| crystal | case | method | remark | result |
|---|---|---|---|---|
| Ga DB backed by three As atoms near the GaAs(110)/HfO2 interface | 1.0 Å into the GaAs from interface 2, the lower (110) face of GaAs against HfO2, total charge 0, reaction: Ga• + H2O → Ga-OH + H | LC-ωPBE | one path at one site in one model; the dangling bond's spin starts on another atom; the released atom ends up bonded, not free; not checked against measurements | energy of the transition state with respect to the neutral dangling bond plus free H2O 0.67 eV; relative energy of the final state (zero: separated neutral dangling bond and H2O gas molecule) -0.61 eV |
| a Ge dangling bond (backed by two Si and one Ge) near the interface of SiO2 on relaxed Si0.5Ge0.5(001) | 1.4 Å into the Si0.5Ge0.5 from interface 1, total charge 0, reaction: Ge• + H2O → Ge-OH + H | RPBE | one path at one site in one model; the released atom ends up bonded, not free; more than one step, with one saddle converged; not checked against measurements | energy of the transition state with respect to the neutral dangling bond plus free H2O 2.18 eV |